C₄Si₃Ti (space group P4̄m2) / DFT (PBE) (remark: doubtful) / average electron effective mass 0.38 m_0